Simulation summary

r2SCAN meta-GGA predicts that PtAgAu2 in P4/mmm has a plasma frequency of 6.73 eV, a rms Fermi velocity of 8.65 ×10⁵ m/s, a resistivity times mean free path of 10.8 ×10⁻¹⁶ Ω m², a lowest plasma frequency of 6.66 eV, a highest plasma frequency of 6.86 eV and a resistivity times mean free path along best axis of 10.3 ×10⁻¹⁶ Ω m².
r2SCAN meta-GGA gives Ti6CN in P-31c a plasma frequency of 1.76 eV, a rms Fermi velocity of 1.45 ×10⁵ m/s, a resistivity times mean free path of 25.1 ×10⁻¹⁶ Ω m², a lowest plasma frequency of 1.65 eV, a highest plasma frequency of 1.81 eV and a resistivity times mean free path along best axis of 23.2 ×10⁻¹⁶ Ω m².
r2SCAN meta-GGA gives ZnGa$_{7}$ in Fm-3m a plasma frequency of 11.05 eV, a rms Fermi velocity of 15.6 ×10⁵ m/s and a resistivity times mean free path of 6.59 ×10⁻¹⁶ Ω m².
r2SCAN+rVV10 gives La$_{5}$GaTe$_{4}$ in I4/m a plasma frequency of 3.01 eV, a rms Fermi velocity of 5.20 ×10⁵ m/s, a resistivity times mean free path of 28.9 ×10⁻¹⁶ Ω m², a lowest plasma frequency of 2.85 eV, a highest plasma frequency of 3.30 eV and a resistivity times mean free path along best axis of 24.0 ×10⁻¹⁶ Ω m².
r2SCAN meta-GGA predicts that Sr2ScIrO6 in C2/m has a plasma frequency of 2.10 eV, a rms Fermi velocity of 2.69 ×10⁵ m/s, a resistivity times mean free path of 32.5 ×10⁻¹⁶ Ω m², a lowest plasma frequency of 2.06 eV, a highest plasma frequency of 2.17 eV and a resistivity times mean free path along best axis of 30.8 ×10⁻¹⁶ Ω m².
r2SCAN meta-GGA gives Ag$_{8}$TeSe$_{2}$ in Cm a plasma frequency of 0.87 eV, a rms Fermi velocity of 2.64 ×10⁵ m/s, a resistivity times mean free path of 187 ×10⁻¹⁶ Ω m², a lowest plasma frequency of 0.78 eV, a highest plasma frequency of 0.96 eV and a resistivity times mean free path along best axis of 159 ×10⁻¹⁶ Ω m².
r2SCAN meta-GGA predicts that D03 NdMg$_{3}$ has a plasma frequency of 4.35 eV, a rms Fermi velocity of 6.35 ×10⁵ m/s and a resistivity times mean free path of 16.6 ×10⁻¹⁶ Ω m².
r2SCAN+rVV10 gives La$_{6}$InSb$_{2}$Te$_{3}$ in C2/m a plasma frequency of 2.30 eV, a rms Fermi velocity of 4.25 ×10⁵ m/s, a resistivity times mean free path of 42.4 ×10⁻¹⁶ Ω m², a lowest plasma frequency of 2.05 eV, a highest plasma frequency of 2.45 eV and a resistivity times mean free path along best axis of 38.2 ×10⁻¹⁶ Ω m².
r2SCAN meta-GGA gives CuAu$_{3}$ in I4/mmm a plasma frequency of 7.87 eV, a rms Fermi velocity of 11.9 ×10⁵ m/s, a resistivity times mean free path of 9.98 ×10⁻¹⁶ Ω m², a lowest plasma frequency of 7.53 eV, a highest plasma frequency of 8.50 eV and a resistivity times mean free path along best axis of 8.63 ×10⁻¹⁶ Ω m².
r2SCAN meta-GGA gives VRhIr$_{2}$ in Ama2 a plasma frequency of 4.80 eV, a rms Fermi velocity of 5.50 ×10⁵ m/s, a resistivity times mean free path of 12.2 ×10⁻¹⁶ Ω m², a lowest plasma frequency of 4.64 eV, a highest plasma frequency of 5.07 eV and a resistivity times mean free path along best axis of 10.5 ×10⁻¹⁶ Ω m².
r2SCAN meta-GGA predicts that Ba$_{2}$SnGe in Amm2 has a plasma frequency of 1.73 eV, a rms Fermi velocity of 4.10 ×10⁵ m/s, a resistivity times mean free path of 76.8 ×10⁻¹⁶ Ω m², a lowest plasma frequency of 0.78 eV, a highest plasma frequency of 2.33 eV and a resistivity times mean free path along best axis of 46.4 ×10⁻¹⁶ Ω m².
r2SCAN meta-GGA predicts that Y2Co2Ru in C2/c has a plasma frequency of 2.49 eV, a rms Fermi velocity of 2.93 ×10⁵ m/s, a resistivity times mean free path of 25.7 ×10⁻¹⁶ Ω m², a lowest plasma frequency of 2.33 eV, a highest plasma frequency of 2.60 eV and a resistivity times mean free path along best axis of 21.6 ×10⁻¹⁶ Ω m².
r2SCAN+rVV10 gives La2SbS in R-3m a plasma frequency of 3.51 eV, a rms Fermi velocity of 5.53 ×10⁵ m/s, a resistivity times mean free path of 22.7 ×10⁻¹⁶ Ω m², a lowest plasma frequency of 3.38 eV, a highest plasma frequency of 3.76 eV and a resistivity times mean free path along best axis of 19.6 ×10⁻¹⁶ Ω m².
r2SCAN meta-GGA gives Mn$_{3}$Rh$_{4}$Sb in I4/mmm a plasma frequency of 3.46 eV, a rms Fermi velocity of 5.71 ×10⁵ m/s, a resistivity times mean free path of 26.2 ×10⁻¹⁶ Ω m², a lowest plasma frequency of 3.30 eV, a highest plasma frequency of 3.53 eV and a resistivity times mean free path along best axis of 23.8 ×10⁻¹⁶ Ω m².
r2SCAN meta-GGA predicts that ZrAuAl in P-6m2 has a plasma frequency of 4.25 eV, a rms Fermi velocity of 5.06 ×10⁵ m/s, a resistivity times mean free path of 14.4 ×10⁻¹⁶ Ω m², a lowest plasma frequency of 3.69 eV, a highest plasma frequency of 5.19 eV and a resistivity times mean free path along best axis of 10.9 ×10⁻¹⁶ Ω m².
r2SCAN meta-GGA predicts that Nb$_{5}$Ru$_{6}$Sb in Immm has a plasma frequency of 2.96 eV, a rms Fermi velocity of 2.89 ×10⁵ m/s, a resistivity times mean free path of 17.2 ×10⁻¹⁶ Ω m², a lowest plasma frequency of 1.98 eV, a highest plasma frequency of 3.50 eV and a resistivity times mean free path along best axis of 11.9 ×10⁻¹⁶ Ω m².